Simulation summary

TS1 structure for attack of H3PO4 on Si(OSiH3)(OH)2-OSiH3 (a molecular model of SiO2) leading to Si–O cleavage in water, 2 further explicit waters, etchant at 1 mol/L, associative path; at this point: Si-O forms by ωB97M-V/SMD//B3LYP-D4 -> Si-O Wiberg bond order (bond to the leaving group) 0.65, IAO-derived charge of the silicon center 1.90 e, charge of the departing O atom in the intrinsic atomic orbital basis -1.03 e, Wiberg index of the developing Si···O bond 0.24
the intermediate in the aqueous cleavage of the Si-O bond of Si(OH)2-O in the ring Si(OH)2O(SiH2O) (a cluster model of strained SiO2) by OH⁻ with N(CH3)4⁺, 3 further explicit waters, etchant at 1 mol/L, its parts already together, associative path; at this point: adduct by ωB97M-V/SMD//B3LYP-D4 -> Si-O Wiberg bond order (bond to the leaving group) 0.44, IAO-derived charge of the silicon center 1.85 e, charge of the departing O atom in the intrinsic atomic orbital basis -1.09 e
the second intermediate in the aqueous cleavage of the Si-O bond of Si(OH)3-OH by water (helped by H2PO4⁻), 3 further explicit waters, etchant at 1 mol/L, associative path; at this point: adduct by ωB97M-V/SMD//B3LYP-D4 -> Si-O Wiberg bond order (bond to the leaving group) 0.39, IAO-derived charge of the silicon center 1.89 e, charge of the departing O atom in the intrinsic atomic orbital basis -0.72 e
first intermediate in the aqueous cleavage of the Si-O bond of SiF-O at a corner of the prism Si6O9, on the edge between its two triangles, whose other corners bear H (a cluster model of SiO2) by F⁻, 3 further explicit waters, etchant at 1 mol/L, associative path; at this point: adduct by ωB97M-V/SMD//B3LYP-D4 -> Si-O Wiberg bond order (bond to the leaving group) 0.64, IAO-derived charge of the silicon center 1.96 e, charge of the departing O atom in the intrinsic atomic orbital basis -1.01 e
third intermediate in the aqueous cleavage of the Si-N bond of Si(NH2)2F-NHSiH3 (a cluster model of silicon nitride) by HF2⁻ with NH4⁺, 3 further explicit waters, etchant at 1 mol/L, its parts already together, associative path; at this point: adduct by ωB97M-V/SMD//B3LYP-D4 -> WBI of the newly formed Si–O bond 0.47
the first intermediate in the aqueous cleavage of the Si-O bond of Si(OSi(OH)3)F2-OSi(OH)3 (a cluster model of SiO2) by water (helped by H3PO4), 3 further explicit waters, etchant at 1 mol/L, associative path; at this point: adduct by ωB97M-V/SMD//B3LYP-D4 -> Si-O Wiberg bond order (bond to the leaving group) 0.69, IAO-derived charge of the silicon center 2.00 e, charge of the departing O atom in the intrinsic atomic orbital basis -1.02 e
intermediate of water-mediated Si-O bond cleavage in Si(OH)F2-OSiH3 (SiO2 cluster model) in aqueous solution, no further explicit waters, etchant at 1 mol/L, associative path; at this point: adduct by ωB97M-V/SMD//B3LYP-D4 -> Si-O Wiberg bond order (bond to the leaving group) 0.71, IAO-derived charge of the silicon center 2.00 e, charge of the departing O atom in the intrinsic atomic orbital basis -1.03 e
third transition state in the aqueous cleavage of the Si-O bond of Si(NH2)2(OH)-OSiH3 (a cluster model of silicon oxynitride) by H3PO4 with H3O⁺, 3 further explicit waters, etchant at 1 mol/L, its parts already together, associative path; at this point: H transfer by ωB97M-V/SMD//B3LYP-D4 -> Si-O Wiberg bond order (bond to the leaving group) 0.74, IAO-derived charge of the silicon center 1.85 e, charge of the departing O atom in the intrinsic atomic orbital basis -1.01 e
first transition state in the aqueous cleavage of the Si-O bond of Si(OSiH3)2(O⁻)-OSiH3 (a cluster model of SiO2 in an alkali) by H3PO4, 3 further explicit waters, etchant at 1 mol/L, associative path; at this point: Si-O forms by ωB97M-V/SMD//B3LYP-D4 -> Si-O Wiberg bond order (bond to the leaving group) 0.70, IAO-derived charge of the silicon center 1.88 e, charge of the departing O atom in the intrinsic atomic orbital basis -1.01 e, Wiberg index of the developing Si···O bond 0.22
third intermediate in the aqueous cleavage of the Si-O bond of Si(OH)F2-OSi(OH)3 (a cluster model of SiO2) by HO2⁻ (keeping its O-O bond), 3 further explicit waters, etchant at 1 mol/L, associative path; at this point: adduct by ωB97M-V/SMD//B3LYP-D4 -> Si-O Wiberg bond order (bond to the leaving group) 0.36, IAO-derived charge of the silicon center 1.89 e, charge of the departing O atom in the intrinsic atomic orbital basis -0.85 e
the third intermediate in the aqueous cleavage of the Si-O bond of SiF3-OGa(OH)2(H2O) (a cluster model of a silicate of Ga) by HF with H3O⁺, 3 further explicit waters, etchant at 1 mol/L, its parts already together, associative path; at this point: adduct by ωB97M-V/SMD//B3LYP-D4 -> Si-O Wiberg bond order (bond to the leaving group) 0.44, IAO-derived charge of the silicon center 1.97 e, charge of the departing O atom in the intrinsic atomic orbital basis -0.81 e
third transition state in the aqueous cleavage of the Si-O bond of SiF3-OSiH3 (a cluster model of SiO2) by water (helped by acetic acid), 3 further explicit waters, etchant at 1 mol/L, associative path; at this point: 2 H transfers by ωB97M-V/SMD//B3LYP-D4 -> Si-O Wiberg bond order (bond to the leaving group) 0.44, IAO-derived charge of the silicon center 1.96 e, charge of the departing O atom in the intrinsic atomic orbital basis -0.88 e